Calculated properties

PBEsol gives MgCdZn$_{2}$Se$_{3}$S (space group #8) a calculated energy band gap of 1.39 eV.